DFT results

crystal	symmetry	case	theory	remark	electron effective mass m* [mₑ]
monoclinic RuSeTe	No. 14	-	MGGAC	-	0.58
monoclinic Y4N2SSe2	No. 12	-	r²SCAN	doubtful	0.84
hexagonal NaBeP	No. 187	-	GGA-PBEsol	-	0.39
Zn6Sb3AsO12	Pc	-	GGA-PBEsol	-	2.08
W2S3Te	C2/m	-	r2SCAN-L	-	0.60
Sn2ZnO3	Pmn21	sheet, 2 layers	r2SCAN+D3(BJ)	-	0.57
orthorhombic Cs4BaCaCl4IBr3	No. 38	-	r²SCAN	-	0.40
BaPbHfZrO6	F-43m	-	r²SCAN	-	0.39
triclinic Al3GaPAs2Sb	No. 1	-	GGA-PBEsol	-	0.17
orthorhombic ordered Sb2S1.5Se1.5	No. 26	nanosheet, 1L	rev-vdW-DF2	-	0.19
YMoN3	Ama2	-	GGA-PBEsol	doubtful	0.65
trigonal Li2TeCl6	No. 162	nanosheet, 3 layers thick	r2SCAN+D3(BJ)	-	1.04
rhombohedral InGa2Al3SbP5	No. 146	-	mBJ	-	0.19
triclinic ZnAl2SeTe3	No. 1	-	PBEsol+D3(BJ)	-	0.20
monoclinic Hf3Zr2S6Se4	No. 8	-	vdW-DF-C09	doubtful	0.57
monoclinic Sb8SeS5Te6	No. 8	-	r2SCAN+D3(BJ)	-	0.21
triclinic Ag6Ga4Al2Se9S3	No. 1	-	GGA-PBEsol	-	0.10
monoclinic ZrTi3Pd4In2Sb2	No. 5	-	HSE06	doubtful	0.85
rhombohedral HfS2	No. 166	nanosheet, 1L	optB88-vdW	-	0.41
monoclinic Rb3Tl3Cl2Br4	No. 8	-	r²SCAN	-	0.81
triclinic C3NH5Br	No. 2	-	LDA	doubtful	2.42
orthorhombic Zr2O2TeS	No. 74	-	TASK	-	0.43
ZrAuAl	F-43m	-	GGA-PBEsol	-	0.30
tetragonal Ga2SiSe	No. 122	-	HSE06	-	0.19
monoclinic Rb2NaLiCu2As2	No. 6	-	TASK	-	0.32
ZrSnTe4	Cmc21	sheet, 1 layer	r2SCAN+D3(BJ)	doubtful: two programs disagree under rev-vdW-DF2	0.50
monoclinic Sr2In2O5	No. 12	-	r²SCAN	-	0.29
monoclinic ordered In0.875Ga0.125Se	No. 8	-	HSE06+D3(BJ)	-	0.13
rhombohedral Y2CBr2	No. 166	nanosheet, 1L	HSEsol+SOC	-	0.36
Sr3V2O8	R-3m	-	mBJ	-	3.01
monoclinic Ca2SnSiO6	No. 12	-	LDA	-	0.40
monoclinic Na9Ag3Sb4O16	No. 3	-	r²SCAN	-	0.40